Crystal, Space group, System, Functional, Remark, Result
diamond (C), -, "oxygen–magnesium defect pair (O_C–Mg_C), charge 0, spin 1, about Cs symmetry, nucleus: C with 3 C at 1.48 to 1.51 Å and 1 Mg at 1.83 Å, 3.23 Å from the atom with the most spin, mean of 2 alike", DD-PBE0 on HSE06 geometries, the ground state is unsure, isotropic ¹³C hyperfine coupling constant 9.88 MHz; ¹³C anisotropic hyperfine parameter b (A∥ = a + 2b) 7.55 MHz; atomic spin population (Voronoi partitioning) 0.119 electrons
amorphous Ga2O3, -, "Ga atom (bonded to 4 O at 1.84 to 1.92 Å), defect-free, quenched sample 7", r²SCAN with semicore states, such values missed their lab check; a learned potential made the glass, ⁷¹Ga quadrupolar coupling constant C_Q -22.5 MHz
Ni(iPr-dad)2 adsorbed on Ni/Si-terminated NiSi(111) precovered with 2.6 H per nm², -, "1.54 nm² cell, iPr-dad: 1,4-diisopropyl-1,4-diazabutadiene", r²SCAN+rVV10//rev-vdW-DF2, the same calculation in rev-vdW-DF2 missed its lab check on clean surfaces; it binds differently on the clean surface, shift in adsorption energy vs. the clean surface (positive if weaker) 0.65 eV
the reaction Ta(CH3)3Cl2* + Al* → Ta(CH3)3Cl* + AlCl* on Al-terminated Al3Ta(110) precovered with 17.2 Al per nm², -, 1.4 nm² cell, harmonic transition-state theory on rev-vdW-DF2, "this method missed its lab check on clean surfaces' barriers; a lower path, on which other bonds change too, may exist; may be too fast, as any rise to the separated fragments isn't counted", "lg(kf/s⁻¹) at 200 °C, site-normalised, unit coverages 5.6; lg(kf/s⁻¹) at 300 °C, site-normalised, unit coverages 6.6; lg(kf/s⁻¹) at 400 °C, site-normalised, unit coverages 7.3"
"Ge(100)-(2×1), with one OH and one H on each dimer, and every OH on the same side of the row", -, "etch step (*Ge)2(*GeH)Ge(OH) + HF(g) → (*Ge)(*GeH)GeF(OH) + *GeH (HF breaking the Ge-Ge back bond), at the Ge that starts bonded to O at 1.80, Ge at 2.44, Ge at 2.45 and Ge at 2.52 Å, whose 2.44 Å bond breaks, 1.28 nm² cell", r²SCAN+rVV10, -, Ge-F distance at the transition state (a bond that the reaction forms) 2.13 Å; Ge-H distance at the transition state (a bond that the reaction forms) 1.94 Å; scissile F–H bond length in the transition structure 1.05 angstrom; TS bond distance of the Ge–Ge bond cleaved in the reaction 3.22 angstrom
Al2Au, Fm-3m, "free-standing [110] nanowire (d = 0.57 nm), 6 atoms per repeat, as Al4Au2", RPBE on rescaled r²SCAN geometries, "not checked against measurements; partly reconstructed from the ideal cut; run without spin, though it may be magnetic", per-atom excess energy E_exc vs. bulk (0 K) 0.882 eV/atom; effective surface energy γ_eff at 0 K (excess energy per nominal area) 1.08 J m⁻²
wurtzite AlN, P6_3mc, "hydrogen–lithium defect pair (H_i–Li_Al), charge +1, Cs symmetry, local vibrational mode: the only one, mainly a stretch of N-H", DFT-r2SCAN, the ground state's spin is unsure, H→D isotope shift of the defect's harmonic vibrational frequency -943.5 cm-1; harmonic isotopic frequency ratio ω_H/ωD (D substituted for the H atom of the defect) 1.373; Δω_harm (¹⁴N → ¹⁵N at an N site 1.02 Å from the defect H) -6.8 cm-1
"single Si atom on free-standing 1H-WSe2 (monolayer), two Se vacancies, one per face, at the shortest possible distance", -, -, RPBE-D3(0) on r²SCAN+rVV10 geometries, "r2SCAN+rVV10 missed the one such barrier measured; bonds of the sheet break open; partly strain, at r2SCAN+rVV10's lattice constant", "transition-state energy for permeation relative to the free atom -2.10 eV; saddle-point energy for passage through the sheet, relative to the pristine-sheet adatom -0.79 eV"
an N dangling bond (backed by three Al) with Se in place of the N near the interface of Al2O3 on Al0.25Ga0.75N(0001), -, "1.3 Å into the Al0.25Ga0.75N from interface 2, the N face, (000-1), of Al0.25Ga0.75N against Al2O3", DFT-HSE06, one site in one model, "spin-only total magnetic moment of the supercell, charge state 0 0.00 μ_B; nearest-neighbor distance of the Se atom, to Al, charge state 0 2.331 angstrom; IAO partial charge on Se (charge state 0) -0.19 e"
a-Y2O3, -, "reaction Y-O + NH3 → Y-NH2 + H-O of one molecule with one Y-O bond, at one 2.44 Å bond picked as typical, with the attacked Y bonded to 6 O, and the leaving O to 4 Y at angles of 100°, 106° and 142° to the bond, with the molecule beside it, before it reacts", r²SCAN+rVV10, a learned potential made the glass; other bonds change too, d(Y–O) between the attacked and leaving atoms 2.38 angstrom; distance between the attacked Y and the N of the molecule 3.06 angstrom; distance between the N of the molecule and the transferred H 1.04 angstrom; interatomic distance between the departing O and the migrating H 4.14 angstrom
reaction Ru(chd)(CO)3* → Ru(cyclo[CH2CHCHCHCHCH])(CO)3* + H* on Ru(10-15), -, "chd: 1,3-cyclohexadiene", harmonic transition-state theory on rev-vdW-DF2, "this method missed its lab check on barriers; the barrier may be far too high, as the path may not begin at the reactant's lowest pose; it probably has a faster way to split", log10 k_fwd (s⁻¹) at 200 °C 1.8; log10 k_fwd (s⁻¹) at 300 °C 3.6; log10 k_fwd (s⁻¹) at 400 °C 4.9
substitutional In on the Zr site in amorphous Ni50Zr50, -, mean over sites, RPBE on r²SCAN geometries, not checked against measurements; a learned potential made the glass; only 2 sites gave a value, substitution energy relative to bulk In and bulk Zr 0.00 eV